Relaxed structures from a DFT study of a Si dangling bond (backed by three C) near the interface of Al2O3 on 4H-SiC(0001)

They can include metastable forms and reference structures, such as a clean host or a free molecule. Learned potentials proposed many of the starting structures, and made any amorphous part.

A reaction's end (Al50C75H6O81Si75), relaxed in r2SCAN:
287
Lattice="11.0974 0 0 -0.4268 11.0892 0 0.2194 0.2714 24.2736" pbc="T T T"
C 8.167 0.782 0.12
C 10.318 3.065 0.217
C 7.305 3.733 0.207
C 4.272 4.425 0.171
C 6.474 6.642 0.219
C 0.428 8.193 0.204
C 5.575 9.614 0.176
C 0.048 0.075 0.29
C 5.165 1.503 0.31
C 3.42 7.5 0.275
C 8.667 8.899 0.257
C 2.578 10.463 0.282
C 2.204 2.322 0.374
C 1.283 5.223 0.374
C 9.451 5.965 0.421
Si 6.475 0.251 0.8
Si 8.597 2.507 0.786
Si 5.599 3.257 0.836
Si 4.73 6.176 0.761
Si 6.881 8.387 0.786
Si 0.449 1.826 0.88
Si 7.721 5.436 0.896
Si 1.695 7.003 0.864
Si 3.913 9.194 0.899
Si 0.864 9.883 0.881
Si 8.99 10.668 0.852
Si 3.482 1.059 0.979
Si 2.629 4.041 0.998
Si 10.696 4.726 1.047
Si 9.905 7.685 0.983
C 6.462 0.284 2.721
C 8.593 2.509 2.72
C 5.595 3.257 2.744
C 4.729 6.213 2.702
C 6.899 8.426 2.709
C 3.466 1.046 2.823
C 0.485 1.791 2.775
C 2.612 4.012 2.844
C 7.725 5.459 2.782
C 1.744 6.955 2.771
C 9.875 7.694 2.837
C 3.883 9.192 2.773
C 0.908 9.912 2.774
C 9.016 10.655 2.751
C 10.711 4.728 2.878
Si 1.75 0.545 3.415
Si 9.863 1.29 3.389
Si 6.885 2.016 3.359
Si 3.907 2.777 3.431
Si 8.99 4.223 3.426
Si 6.011 4.984 3.382
Si 3.041 5.747 3.412
Si 8.153 7.192 3.401
Si 5.179 7.936 3.355
Si 2.181 8.679 3.409
Si 10.293 9.429 3.415
Si 7.31 10.15 3.373
Si 4.338 10.898 3.41
Si 0.904 3.499 3.456
Si 0.054 6.467 3.455
C 1.757 0.544 5.305
C 9.868 1.291 5.29
C 6.878 2.02 5.267
C 3.899 2.766 5.315
C 0.909 3.499 5.332
C 9.003 4.236 5.311
C 6.016 4.987 5.282
C 3.042 5.731 5.305
C 0.055 6.463 5.33
C 8.154 7.2 5.293
C 5.174 7.939 5.268
C 2.186 8.677 5.303
C 10.297 9.429 5.303
C 7.308 10.152 5.275
C 4.324 10.896 5.299
Si 6.459 0.295 5.91
Si 3.467 1.037 5.927
Si 0.479 1.772 5.935
Si 8.576 2.512 5.918
Si 5.611 3.261 5.915
Si 2.618 4.001 5.937
Si 10.718 4.735 5.938
Si 7.725 5.477 5.919
Si 4.748 6.221 5.922
Si 1.764 6.953 5.941
Si 9.862 7.7 5.923
Si 6.876 8.432 5.915
Si 3.896 9.169 5.923
Si 0.908 9.907 5.933
Si 9.011 10.654 5.918
C 6.452 0.293 7.796
C 3.468 1.039 7.814
C 0.483 1.77 7.82
C 8.572 2.514 7.802
C 5.615 3.266 7.803
C 2.62 3.995 7.824
C 10.721 4.736 7.816
C 7.737 5.484 7.8
C 4.75 6.221 7.813
C 1.765 6.942 7.824
C 9.863 7.701 7.799
C 6.874 8.433 7.804
C 3.892 9.172 7.821
C 0.912 9.897 7.819
C 9.012 10.655 7.805
Si 8.148 0.787 8.437
Si 5.185 1.537 8.421
Si 10.281 3.004 8.418
Si 7.318 3.774 8.447
Si 4.331 4.493 8.44
Si 9.44 5.982 8.441
Si 0.474 8.163 8.443
Si 8.58 8.928 8.441
Si 10.728 11.126 8.441
Si 2.195 2.271 8.453
Si 1.334 5.218 8.457
Si 6.462 6.706 8.454
Si 3.468 7.447 8.459
Si 5.602 9.661 8.458
Si 2.613 10.408 8.461
C 8.133 0.784 10.335
C 5.192 1.553 10.292
C 10.263 2.999 10.282
C 4.334 4.486 10.337
C 9.456 5.996 10.313
C 6.468 6.702 10.339
C 0.479 8.136 10.327
C 8.576 8.935 10.32
C 10.736 11.111 10.334
C 2.199 2.275 10.375
C 7.332 3.796 10.361
C 1.334 5.197 10.364
C 3.459 7.443 10.361
C 5.594 9.659 10.362
C 2.61 10.422 10.378
Si 0.45 1.781 10.881
Si 8.565 2.507 10.896
Si 5.639 3.272 10.913
Si 10.69 4.724 10.936
Si 0.902 9.841 10.947
Si 9.003 10.652 10.92
Si 6.424 0.297 10.977
Si 3.511 1.074 10.959
Si 2.632 4.001 10.956
Si 7.786 5.538 11.034
Si 4.769 6.219 10.951
Si 1.755 6.908 10.972
Si 9.853 7.711 10.964
Si 6.875 8.422 10.999
Si 3.89 9.167 10.967
H 0.338 1.855 12.34
H 4.741 6.189 12.442
O 10.586 4.651 12.521
O 6.225 0.359 12.613
O 3.738 1.211 12.638
O 8.468 2.451 12.563
O 5.664 3.228 12.588
O 2.8 4.021 12.64
O 1.84 6.838 12.639
O 9.723 7.872 12.618
O 6.897 8.288 12.599
O 3.796 9.278 12.614
O 0.836 9.516 12.574
O 9.087 10.731 12.555
O 7.987 5.702 12.664
H 1.402 0.362 12.98
H 1.977 0.816 13.112
Al 4.292 10.827 13.463
Al 4.103 2.981 13.556
Al 8.096 7.418 13.557
Al 9.383 4.094 13.673
Al 1.945 8.451 13.713
Al 10.165 9.398 13.711
Al 9.59 1.036 13.77
Al 6.94 2.365 13.755
Al 2.551 5.44 13.933
O 10.361 2.614 14.162
O 10.485 11.09 14.443
O 7.98 1.03 14.615
O 5.184 2.009 14.65
O 7.766 3.767 14.599
O 8.676 8.906 14.617
O 2.679 10.143 14.596
O 3.962 4.442 14.731
O 2.856 7.099 14.745
O 0.428 8.678 14.801
Al 1.109 11.133 14.913
O 1.273 4.584 14.98
O 2.061 1.742 15.06
Al 0.712 2.845 15.125
O 9.776 5.239 15.051
O 5.141 10.489 15.127
O 7.613 6.815 15.24
Al 7.95 5.138 15.732
Al 6.686 11.192 15.785
Al 0.135 5.52 15.998
Al 3.805 9.634 16.053
Al 4.734 1.407 16.238
Al 8.135 8.383 16.223
Al 4.457 4.423 16.424
Al 2.845 7.18 16.504
Al 0.365 8.618 16.628
O 0.575 10.679 16.631
O 10.922 2.4 16.662
O 0.988 6.892 16.689
O 6.249 4.398 16.759
O 4.531 8.023 16.814
O 6.394 1.385 16.9
O 2.309 8.9 16.858
O 7.357 10.017 16.901
O 3.462 11.144 17.013
O 4.072 2.805 17.146
O 9.689 8.453 17.163
O 8.897 5.082 17.32
O 3.267 5.552 17.276
Al 0.222 0.951 17.574
O 0.345 4.702 17.643
Al 6.837 2.953 17.698
O 7.281 7.45 17.715
Al 10.023 3.585 17.773
Al 1.919 10.462 17.858
O 8.514 2.641 18.106
Al 5.62 7.788 18.203
O 1.838 1.121 18.379
Al 1.875 5.192 18.409
Al 8.641 6.493 18.362
Al 3.278 2.135 18.574
O 0.572 9.073 18.623
O 9.645 11.231 18.553
Al 7.115 10.317 18.686
O 5.535 9.488 18.889
Al 9.891 9.08 18.99
O 2.377 3.574 19.202
O 10.618 2.628 19.253
Al 9.138 1.471 19.411
O 6.149 3.465 19.36
O 9.821 7.244 19.43
O 2.685 10.016 19.355
O 4.594 1.195 19.473
O 5.353 6.465 19.512
O 7.359 0.814 19.559
O 8.175 9.298 19.615
O 1.69 6.45 19.686
Al 4.302 10.477 19.673
O 8.129 5.515 19.763
Al 1.777 8.427 19.832
Al 6.468 5.121 19.94
Al 1.013 2.845 20.107
Al 5.914 2.049 20.453
O 3.382 8.141 20.599
Al 9.43 6.286 20.925
O 10.199 9.704 20.944
O 1.513 1.37 21.038
Al 4.421 6.897 21.057
O 9.611 1.162 21.208
O 0.68 4.186 21.185
Al 1.504 5.817 21.428
Al 8.512 9.185 21.41
O 4.512 10.335 21.437
Al 11.151 0.265 21.486
O 1.363 9.091 21.519
O 4.42 2.557 21.603
O 3.42 5.475 21.599
O 11.02 6.845 21.739
O 8.28 7.395 21.716
O 7.201 2.339 21.791
O 6.442 5.146 21.78
O 5.726 7.881 21.851
O 9.249 4.687 22.012
Al 3.022 9.337 22.038
O 7.266 10.36 21.97
Al 2.98 1.442 22.122
Al 8.254 0.942 22.383
Al 7.655 3.956 22.515
Al -0.007 8.522 22.529
Al 5.75 9.599 22.485
Al 3.935 4.066 22.612
Al 6.879 6.784 22.567
Al 10.844 4.199 22.73
O 2.752 10.962 23.031
O 0.39 0.347 23.139
O 3.515 8.042 23.12
O 9.366 9.148 23.116
O 2.599 2.818 23.172
O 1.229 5.254 23.218
H 5.358 1.765 23.49
H 9.724 6.285 23.608

A reaction's end (Al50C75H6O81Si75), relaxed in r2SCAN:
287
Lattice="11.0974 0 0 -0.4268 11.0892 0 0.2194 0.2714 24.2736" pbc="T T T"
C 8.168 0.78 0.12
C 10.318 3.063 0.217
C 7.305 3.73 0.208
C 4.272 4.422 0.172
C 6.475 6.639 0.22
C 0.428 8.19 0.205
C 5.576 9.612 0.176
C 0.048 0.073 0.29
C 5.165 1.5 0.31
C 3.421 7.497 0.274
C 8.667 8.896 0.258
C 2.578 10.46 0.28
C 2.204 2.32 0.373
C 1.284 5.22 0.374
C 9.451 5.962 0.422
Si 6.475 0.248 0.799
Si 8.597 2.504 0.786
Si 5.599 3.254 0.836
Si 4.73 6.173 0.761
Si 6.881 8.384 0.786
Si 0.449 1.823 0.879
Si 7.722 5.433 0.897
Si 1.695 7 0.863
Si 3.914 9.191 0.897
Si 0.864 9.88 0.88
Si 8.99 10.666 0.851
Si 3.482 1.056 0.978
Si 2.629 4.038 0.998
Si 10.696 4.723 1.048
Si 9.905 7.682 0.984
C 6.461 0.282 2.72
C 8.594 2.506 2.72
C 5.596 3.254 2.745
C 4.729 6.21 2.702
C 6.899 8.423 2.708
C 3.466 1.044 2.822
C 0.485 1.788 2.775
C 2.612 4.01 2.844
C 7.726 5.456 2.784
C 1.744 6.952 2.771
C 9.875 7.69 2.838
C 3.883 9.19 2.772
C 0.908 9.91 2.773
C 9.016 10.652 2.751
C 10.711 4.726 2.879
Si 1.75 0.543 3.414
Si 9.863 1.288 3.389
Si 6.886 2.013 3.359
Si 3.907 2.774 3.431
Si 8.99 4.22 3.427
Si 6.012 4.981 3.382
Si 3.041 5.744 3.412
Si 8.154 7.189 3.402
Si 5.179 7.933 3.353
Si 2.181 8.676 3.406
Si 10.293 9.425 3.413
Si 7.308 10.147 3.371
Si 4.337 10.896 3.409
Si 0.904 3.496 3.457
Si 0.055 6.463 3.457
C 1.757 0.542 5.303
C 9.867 1.288 5.29
C 6.879 2.016 5.268
C 3.899 2.765 5.315
C 0.909 3.496 5.332
C 9.004 4.232 5.314
C 6.018 4.984 5.282
C 3.041 5.728 5.307
C 0.055 6.459 5.333
C 8.155 7.198 5.295
C 5.173 7.937 5.265
C 2.187 8.673 5.299
C 10.296 9.425 5.301
C 7.304 10.149 5.272
C 4.321 10.895 5.298
Si 6.456 0.292 5.91
Si 3.465 1.038 5.927
Si 0.478 1.77 5.934
Si 8.578 2.508 5.92
Si 5.612 3.257 5.913
Si 2.618 3.998 5.938
Si 10.718 4.729 5.943
Si 7.727 5.474 5.919
Si 4.75 6.22 5.919
Si 1.763 6.952 5.943
Si 9.864 7.697 5.925
Si 6.875 8.429 5.913
Si 3.896 9.167 5.92
Si 0.909 9.903 5.926
Si 9.007 10.65 5.911
C 6.446 0.289 7.798
C 3.463 1.041 7.814
C 0.482 1.766 7.819
C 8.575 2.509 7.808
C 5.618 3.261 7.799
C 2.619 3.994 7.827
C 10.722 4.728 7.826
C 7.74 5.481 7.801
C 4.753 6.221 7.808
C 1.763 6.943 7.827
C 9.867 7.699 7.803
C 6.872 8.43 7.803
C 3.891 9.17 7.817
C 0.914 9.894 7.807
C 9.003 10.649 7.793
Si 8.141 0.781 8.436
Si 5.178 1.535 8.426
Si 10.284 2.994 8.431
Si 7.32 3.771 8.447
Si 4.338 4.492 8.428
Si 9.444 5.979 8.444
Si 0.477 8.17 8.449
Si 8.578 8.924 8.436
Si 10.72 11.114 8.417
Si 2.19 2.271 8.461
Si 1.335 5.219 8.462
Si 6.465 6.703 8.452
Si 3.469 7.444 8.456
Si 5.598 9.655 8.459
Si 2.612 10.409 8.455
C 8.118 0.774 10.334
C 5.176 1.552 10.3
C 10.269 2.979 10.311
C 4.35 4.488 10.312
C 9.466 5.993 10.319
C 6.477 6.698 10.338
C 0.486 8.158 10.344
C 8.572 8.927 10.315
C 10.718 11.087 10.284
C 2.183 2.283 10.397
C 7.335 3.793 10.359
C 1.336 5.205 10.371
C 3.461 7.44 10.356
C 5.586 9.648 10.367
C 2.61 10.427 10.364
Si 0.44 1.72 10.878
Si 8.555 2.495 10.898
Si 5.64 3.268 10.905
Si 2.656 4.025 10.942
Si 10.696 4.716 10.94
Si 4.777 6.218 10.943
Si 0.904 9.878 10.946
Si 8.993 10.643 10.905
Si 6.402 0.288 10.983
Si 3.488 1.073 10.979
Si 7.795 5.534 11.034
Si 1.755 6.922 10.975
Si 9.861 7.718 10.964
Si 6.876 8.415 10.999
Si 3.877 9.164 10.962
H 0.304 1.512 12.327
H 4.765 6.197 12.432
O 10.589 4.637 12.53
O 9.066 10.725 12.541
O 6.166 0.336 12.611
O 8.437 2.437 12.561
O 5.665 3.219 12.58
O 2.935 4.148 12.605
O 1.831 6.891 12.641
O 9.751 7.895 12.619
O 6.915 8.275 12.598
O 3.745 9.26 12.616
O 0.877 9.693 12.592
O 3.635 1.192 12.659
O 8.022 5.687 12.67
H 0.903 3.263 13.085
H 1.401 2.72 13.181
Al 4.232 10.838 13.48
Al 4.116 3.01 13.554
Al 8.12 7.428 13.566
Al 9.557 1.064 13.746
Al 9.338 4.139 13.676
Al 2.015 8.513 13.677
Al 10.157 9.453 13.685
Al 6.925 2.377 13.768
Al 2.578 5.47 13.948
O 10.256 2.642 14.213
O 10.466 11.138 14.414
O 7.95 1.03 14.603
O 5.17 2.013 14.643
O 7.726 3.795 14.6
O 8.702 8.909 14.621
O 2.713 10.147 14.605
O 2.884 7.123 14.737
O 3.965 4.445 14.754
O 0.476 8.81 14.784
Al 1.069 11.027 14.912
O 2.014 1.636 15.016
O 1.283 4.58 14.977
O 9.759 5.277 15.043
Al 0.702 2.803 15.063
O 5.132 10.507 15.145
O 7.601 6.833 15.241
Al 7.929 5.156 15.743
Al 6.677 11.201 15.791
Al 0.135 5.511 15.982
Al 3.815 9.637 16.078
Al 4.725 1.398 16.232
Al 8.138 8.393 16.224
Al 4.449 4.425 16.445
Al 2.836 7.187 16.498
O 0.97 6.914 16.623
Al 0.36 8.635 16.617
O 0.551 10.66 16.649
O 10.949 2.413 16.657
O 6.239 4.409 16.778
O 4.531 8.025 16.826
O 6.386 1.396 16.899
O 2.309 8.903 16.867
O 7.358 10.024 16.9
O 3.458 11.145 17.036
O 4.056 2.799 17.139
O 9.691 8.461 17.162
O 8.889 5.08 17.316
O 3.252 5.561 17.281
Al 0.22 0.957 17.563
O 0.34 4.727 17.644
Al 6.84 2.957 17.7
O 7.285 7.452 17.718
Al 10.031 3.587 17.762
Al 1.908 10.458 17.872
O 8.519 2.641 18.095
Al 5.623 7.789 18.209
O 1.83 1.115 18.383
Al 1.875 5.179 18.419
Al 8.642 6.489 18.362
Al 3.274 2.122 18.57
O 0.574 9.066 18.632
O 9.642 11.239 18.55
Al 7.12 10.321 18.688
O 5.539 9.491 18.89
Al 9.895 9.075 18.99
O 2.377 3.566 19.201
O 10.616 2.639 19.251
Al 9.14 1.478 19.407
O 6.151 3.463 19.362
O 9.821 7.242 19.429
O 2.682 10.017 19.368
O 4.593 1.194 19.477
O 5.356 6.463 19.514
O 7.36 0.819 19.559
O 8.179 9.3 19.615
O 1.69 6.445 19.687
Al 4.301 10.478 19.673
O 8.131 5.511 19.763
Al 1.779 8.421 19.836
Al 6.47 5.119 19.941
Al 1.011 2.839 20.107
Al 5.915 2.047 20.454
O 3.386 8.138 20.597
Al 9.431 6.282 20.925
O 10.202 9.702 20.946
O 1.513 1.367 21.039
Al 4.423 6.894 21.059
O 9.613 1.164 21.206
O 0.683 4.181 21.187
Al 1.504 5.814 21.43
Al 8.514 9.183 21.41
O 4.514 10.333 21.437
Al 11.151 0.264 21.486
O 1.365 9.079 21.524
O 4.422 2.556 21.605
O 3.421 5.472 21.601
O 11.019 6.84 21.739
O 8.281 7.393 21.714
O 7.201 2.338 21.792
O 6.444 5.145 21.781
O 5.728 7.88 21.852
O 9.249 4.684 22.013
Al 3.025 9.334 22.036
O 7.269 10.359 21.969
Al 2.981 1.44 22.12
Al 8.257 0.942 22.381
Al 7.656 3.954 22.516
Al -0.007 8.518 22.53
Al 5.753 9.598 22.484
Al 3.936 4.063 22.613
Al 6.881 6.782 22.567
Al 10.845 4.195 22.73
O 2.751 10.959 23.03
O 0.388 0.345 23.14
O 3.517 8.038 23.119
O 9.366 9.144 23.117
O 2.598 2.816 23.172
O 1.229 5.251 23.22
H 5.359 1.763 23.489
H 9.724 6.281 23.608

A reaction's end (Al50C75H6O81Si75), relaxed in HSE06:
287
Lattice="11.0974 0 0 -0.4268 11.0892 0 0.2194 0.2714 24.2736" pbc="T T T"
C 8.166 0.787 0.126
C 10.316 3.074 0.224
C 7.304 3.738 0.215
C 4.272 4.43 0.181
C 6.475 6.647 0.228
C 0.427 8.2 0.209
C 5.575 9.618 0.186
C 0.047 0.081 0.289
C 5.164 1.509 0.321
C 3.42 7.509 0.28
C 8.668 8.903 0.254
C 2.578 10.472 0.274
C 2.206 2.329 0.372
C 1.281 5.228 0.368
C 9.451 5.97 0.429
Si 6.474 0.256 0.809
Si 8.597 2.512 0.793
Si 5.598 3.262 0.847
Si 4.729 6.183 0.771
Si 6.884 8.392 0.795
Si 0.45 1.831 0.883
Si 7.722 5.44 0.904
Si 1.694 7.007 0.869
Si 3.91 9.202 0.907
Si 0.865 9.89 0.887
Si 8.991 10.672 0.858
Si 3.481 1.064 0.987
Si 2.626 4.047 1.004
Si 9.904 7.692 0.99
Si 10.698 4.732 1.055
C 6.462 0.289 2.727
C 8.594 2.514 2.724
C 4.729 6.219 2.707
C 6.899 8.431 2.714
C 3.466 1.051 2.83
C 0.485 1.796 2.777
C 5.596 3.263 2.751
C 2.611 4.018 2.849
C 7.726 5.464 2.788
C 1.744 6.961 2.775
C 9.875 7.699 2.843
C 3.883 9.199 2.78
C 0.909 9.918 2.777
C 9.016 10.66 2.755
C 10.712 4.734 2.885
Si 1.75 0.55 3.418
Si 9.864 1.295 3.391
Si 6.886 2.021 3.362
Si 3.907 2.782 3.435
Si 8.99 4.228 3.429
Si 6.011 4.99 3.386
Si 3.041 5.752 3.415
Si 8.154 7.197 3.404
Si 5.179 7.942 3.358
Si 2.181 8.684 3.412
Si 10.294 9.434 3.417
Si 7.311 10.155 3.376
Si 4.338 10.904 3.415
Si 0.905 3.503 3.46
Si 0.055 6.473 3.458
C 1.758 0.549 5.306
C 9.868 1.296 5.291
C 6.879 2.025 5.268
C 3.899 2.772 5.317
C 0.91 3.503 5.334
C 9.004 4.24 5.312
C 6.017 4.993 5.284
C 3.042 5.736 5.306
C 0.056 6.469 5.331
C 8.155 7.206 5.294
C 5.174 7.944 5.268
C 2.187 8.682 5.304
C 10.297 9.434 5.303
C 7.309 10.158 5.276
C 4.325 10.902 5.301
Si 6.46 0.301 5.909
Si 3.468 1.043 5.926
Si 0.479 1.777 5.935
Si 8.576 2.517 5.916
Si 5.611 3.267 5.914
Si 2.619 4.006 5.936
Si 10.718 4.74 5.936
Si 7.726 5.482 5.917
Si 4.749 6.227 5.921
Si 1.764 6.958 5.941
Si 9.863 7.705 5.921
Si 6.877 8.438 5.913
Si 3.897 9.175 5.922
Si 0.909 9.912 5.932
Si 9.012 10.66 5.916
C 6.453 0.299 7.793
C 3.468 1.044 7.811
C 0.485 1.775 7.819
C 8.573 2.519 7.799
C 5.616 3.272 7.8
C 2.62 4.001 7.822
C 10.722 4.741 7.813
C 7.737 5.489 7.796
C 4.75 6.226 7.81
C 1.766 6.947 7.823
C 9.864 7.707 7.796
C 6.875 8.439 7.799
C 3.893 9.178 7.818
C 0.913 9.902 7.817
C 9.013 10.66 7.801
Si 8.149 0.792 8.433
Si 5.186 1.542 8.415
Si 2.197 2.276 8.449
Si 10.282 3.009 8.412
Si 7.32 3.78 8.444
Si 4.333 4.498 8.435
Si 9.441 5.988 8.435
Si 6.463 6.713 8.446
Si 0.475 8.168 8.439
Si 8.581 8.934 8.434
Si 10.729 11.13 8.437
Si 1.334 5.223 8.456
Si 3.469 7.453 8.455
Si 5.603 9.667 8.452
Si 2.613 10.413 8.458
C 8.134 0.789 10.329
C 5.193 1.558 10.285
C 10.264 3.002 10.273
C 4.337 4.491 10.329
C 9.456 6.001 10.306
C 6.468 6.71 10.326
C 0.48 8.14 10.322
C 8.577 8.941 10.311
C 10.738 11.114 10.327
C 2.201 2.281 10.368
C 7.335 3.803 10.356
C 1.333 5.2 10.363
C 3.46 7.45 10.354
C 5.596 9.665 10.353
C 2.611 10.428 10.372
Si 0.452 1.784 10.869
Si 8.567 2.512 10.889
Si 5.642 3.276 10.903
Si 2.636 4.006 10.948
Si 10.685 4.725 10.928
Si 4.771 6.226 10.937
Si 0.904 9.843 10.942
Si 9.006 10.656 10.909
Si 6.423 0.303 10.967
Si 3.512 1.079 10.952
Si 7.785 5.549 11.024
Si 1.758 6.913 10.966
Si 9.852 7.717 10.954
Si 6.876 8.427 10.988
Si 3.892 9.176 10.957
H 0.341 1.855 12.328
H 4.748 6.196 12.427
O 10.566 4.639 12.51
O 9.092 10.731 12.542
O 6.225 0.371 12.602
O 3.737 1.216 12.63
O 8.474 2.45 12.556
O 5.671 3.227 12.576
O 2.813 4.026 12.631
O 7.971 5.726 12.647
O 1.846 6.841 12.632
O 9.721 7.878 12.606
O 6.897 8.296 12.585
O 3.805 9.294 12.6
O 0.838 9.514 12.566
H 1.397 0.362 12.968
H 1.974 0.812 13.112
Al 4.118 2.986 13.541
Al 8.091 7.418 13.541
Al 4.294 10.837 13.45
Al 6.943 2.357 13.742
Al 9.395 4.056 13.674
Al 1.939 8.445 13.709
Al 10.161 9.39 13.701
Al 9.589 1.017 13.765
Al 2.554 5.428 13.932
O 10.37 2.585 14.158
O 10.478 11.072 14.439
O 7.977 1.022 14.606
O 5.185 2.01 14.642
O 7.773 3.761 14.585
O 8.674 8.899 14.609
O 2.675 10.125 14.589
O 3.962 4.433 14.727
O 2.85 7.086 14.739
O 0.428 8.683 14.795
Al 1.098 11.102 14.916
O 1.278 4.559 14.976
O 2.045 1.708 15.071
Al 0.712 2.82 15.13
O 9.791 5.196 15.057
O 5.126 10.506 15.127
O 7.639 6.805 15.234
Al 7.978 5.129 15.718
Al 6.681 11.193 15.781
Al 0.146 5.493 15.999
Al 3.792 9.63 16.047
Al 4.734 1.39 16.227
Al 8.143 8.376 16.215
Al 4.455 4.402 16.421
Al 2.839 7.168 16.497
Al 0.364 8.608 16.621
O 0.567 10.662 16.637
O 10.921 2.389 16.669
O 0.983 6.881 16.673
O 6.242 4.378 16.758
O 4.521 8.023 16.815
O 6.393 1.381 16.895
O 2.299 8.887 16.851
O 7.354 10.014 16.892
O 3.455 11.134 17.012
O 4.066 2.785 17.142
O 9.692 8.447 17.162
O 8.9 5.08 17.32
O 3.264 5.54 17.271
Al 0.223 0.941 17.579
O 0.351 4.691 17.644
Al 6.837 2.946 17.701
O 7.279 7.45 17.707
Al 10.026 3.577 17.777
Al 1.915 10.444 17.859
O 8.515 2.64 18.111
Al 5.62 7.79 18.197
O 1.836 1.097 18.387
Al 1.88 5.175 18.413
Al 8.635 6.491 18.359
Al 3.273 2.113 18.569
O 0.572 9.062 18.633
O 9.643 11.229 18.554
Al 7.121 10.314 18.681
O 5.541 9.485 18.89
Al 9.891 9.069 18.989
O 2.373 3.554 19.201
O 10.618 2.624 19.26
O 2.697 9.988 19.345
Al 9.138 1.464 19.412
O 6.15 3.464 19.365
O 9.812 7.242 19.429
O 4.592 1.187 19.483
O 5.354 6.466 19.512
O 7.362 0.81 19.553
O 8.182 9.303 19.617
O 1.695 6.433 19.688
Al 4.304 10.468 19.678
O 8.124 5.52 19.763
Al 1.775 8.42 19.843
Al 6.469 5.122 19.944
Al 1.01 2.839 20.119
Al 5.907 2.053 20.458
O 3.369 8.125 20.621
Al 9.423 6.292 20.928
O 10.199 9.698 20.964
O 1.509 1.37 21.056
Al 4.423 6.889 21.058
O 9.606 1.153 21.211
O 0.681 4.18 21.2
Al 1.504 5.811 21.43
Al 8.509 9.187 21.416
O 4.503 10.322 21.442
Al 11.145 0.263 21.501
O 1.363 9.093 21.526
O 4.415 2.553 21.613
O 3.422 5.471 21.61
O 11.019 6.843 21.737
O 8.275 7.399 21.717
O 7.198 2.339 21.792
O 6.443 5.147 21.782
O 5.722 7.872 21.858
O 9.244 4.696 22.016
Al 3.021 9.329 22.049
O 7.257 10.355 21.975
Al 2.979 1.442 22.136
Al 8.247 0.939 22.386
Al 7.654 3.957 22.521
Al -0.014 8.527 22.531
Al 5.741 9.59 22.495
Al 3.938 4.064 22.624
Al 6.88 6.783 22.573
Al 10.838 4.219 22.74
O 2.756 10.963 23.049
O 3.531 8.061 23.144
O 9.353 9.141 23.131
O 0.381 0.334 23.151
O 2.607 2.815 23.192
O 1.226 5.265 23.23
H 5.358 1.775 23.501
H 9.723 6.289 23.614
